hybrid DFT (HSE06) run on BaPbV2O7 (P2_1/c) finished: calculated energy gap = 4.37 eV